Calculations on the (021) face of orthorhombic yttrium indium carbide Y<sub>3</sub>InC<sub>2</sub> in Cmcm, #63 with DFT-r2SCAN yield a surface energy of 1.27 J/m2. Calculations on the (0001) face of hexagonal lithium lutetium molybdenum oxide LiLuMo<sub>3</sub>O<sub>8</sub> in P6<sub>3</sub>mc, #186 with DFT-r2SCAN (remark: may be polar) yield a surface energy of 1.59 J/m2. Calculations on the (11-26) face of rhombohedral cadmium tin iodide CdSnI<sub>6</sub> in R3, #146 with r²SCAN+rVV10 yield a surface energy of 0.21 J/m2. With DFT-PBEsol, we obtain for the (11-20) face of hexagonal La-Cu-Bi compound La<sub>5</sub>CuBi<sub>3</sub> in P6<sub>3</sub>/mcm, #193 a surface energy of 0.89 J/m2.